## bare TiN(100) surface versus an amorphous Al$_{2}$O$_{3}$ surface with 7.2 OH per nm², initial uptake of bis(cyclopentadienyl)dihydridomolybdenum after the inhibitor acetic acid (100 Pa; a full layer wherever it stays), partial pressure of the precursor: 10 Pa
transition-state theory on rev-vdW-DF2//r2SCAN+rVV10 (no better than guessing on published processes) results
remark: this method missed its lab check on sticking probabilities; first steps on ideal surfaces, not a film's selectivity; one patch of a glass that a learned potential made; the limits are for a further step that takes 1 s or no time; the slab has a lower form; this approach missed its lab check on selectivity; uptake on Al2O3 is rough; uptake on TiN(100) is rough
log₁₀ of uptake rate on TiN(100) over Al$_{2}$O$_{3}$ (lower limit, 250 °C): -2.3
log₁₀ of uptake rate on TiN(100) over Al$_{2}$O$_{3}$ (lower limit, 350 °C): -4.1
upper limit of lg(R_TiN(100)/R_Al$_{2}$O$_{3}$) at T = 250 °C: -0.2
upper limit of lg(R_TiN(100)/R_Al$_{2}$O$_{3}$) at T = 350 °C: 0.9